Computed values

At the PBE+D3(BJ) level, a 2D sheet of rhombohedral Pt₃SSe₅ in R3, #146 (layer count 3) (remark: doubtful) shows an electron affinity of 4.89 eV.